Formula & System & Functional & Remark & Classical capture barrier from the configuration-coordinate curves (electron capture at charge 0) [eV] & Marcus capture barrier (electron capture at charge 0) [eV] \\
\hline
monoclinic hafnium oxide & $\mathrm{Na_{Hf}}$ defect, net spin 1 μB at charge 0 and 0 μB at charge -1, in a metastable form at charge -1 & DFT-r2SCAN & one vibration describes it poorly; from an extrapolated curve; such barriers missed their lab check, and real ones can be far lower & 1.87 & 1.23 \\